First-principles data

crystal  functional  distance to the nearest O atom (at the easiest hop's saddle) [Å]  height above the clean surface's outermost atom (at the easiest hop's saddle) [Å]  Bader charge (at the easiest hop's saddle) [e]  magnitude of its Hirshfeld spin moment (at the easiest hop's saddle) [μB]
a single Ni adatom on bare anatase TiO2(101)  r2SCAN+rVV10  1.93  0.38  0.82  1.00
one Fe adatom on bare α-quartz SiO2(0001) with a siloxane-closed (Si–O–Si) termination  r2SCAN+rVV10  3.01  2.76  0.05  3.96